Computed values

Within r²SCAN+D3(BJ), Se(Ag) in stannite-type silver zinc tin sulfide (substitution level 1/10) (remark: doubtful: the moment doesn't fit the electron count, so bands are partly filled on this k-mesh) is found to have a total spin magnetic moment of the cell of 0.750 Bohr magnetons and a maximum local spin moment of 0.136 Bohr magnetons. Within r2SCAN, Sr(La) (site 2 of 3) in rhombohedral lanthanum oxide (La2O3) [R-3] (substitution level 1/12) is found to have a total spin magnetic moment of the cell of 1 Bohr magnetons and a maximum local spin moment of 0.128 Bohr magnetons.